{"compound": "monoclinic double perovskite HoSr₂SbO₆", "method": "hybrid DFT (HSE06)", "remark": "4f levels left out", "computed minimum vertical gap between the valence and conduction bands [eV]": 5.79}
{"compound": "CoSr₂O₃", "space_group": "Immm", "method": "DFT (r2SCAN)", "remark": "the magnetic order is undecided", "maximum atomic magnetic moment μ_max [μ_B]": 1.41, "saturation magnetisation μ_0M_s [T]": 0.00, "abs(P(E_F)) [%]": 0.00, "energy of the lowest non-ferromagnetic order relative to the ferromagnetic state [meV per magnetic atom]": -2}
{"compound": "CaGeO₃", "space_group": "R-3", "method": "hybrid DFT (HSE06)", "κ_ph(300 K) along a from HSE06 Boltzmann transport calculations [W/m-K]": 10.90, "bb component of the lattice thermal conductivity tensor at 300 K (BTE with HSE06 force constants) [W/m-K]": 10.90, "lattice thermal conductivity along the c axis at 300 K (BTE, HSE06) [W/m-K]": 7.69, "MFP below which phonons contribute 50% of κ_lat at 300 K (HSE06, BTE) [nm]": 47.5, "average lattice thermal conductivity without isotope scattering at 300 K from the Boltzmann transport equation using HSE06 [W/m-K]": 9.92, "four-phonon scattering fraction for heat-carrying phonons at 300 K (BTE, HSE06) [%]": 2.9}
{"compound": "ordered ZnTe₀.₂₅Se₀.₇₅", "space_group": "R3m", "method": "r2SCAN+rVV10", "κ_L along a at 300 K (BTE, r2SCAN) [W/m-K]": 13.08, "lattice thermal conductivity along the b axis at 300 K (BTE, r2SCAN) [W/m-K]": 13.08, "lattice thermal conductivity along [001] at 300 K obtained by solving the BTE with r2SCAN force constants [W/m-K]": 10.22, "cutoff MFP giving half of the total lattice thermal conductivity at 300 K by the BTE with the r2SCAN meta-GGA [nm]": 126.5, "isotopically pure average lattice thermal conductivity at 300 K (r2SCAN, BTE) [W/m-K]": 12.67, "proportion of heat-carrying phonon scattering due to four-phonon interactions in an r2SCAN BTE calculation at 300 K [%]": 17.0}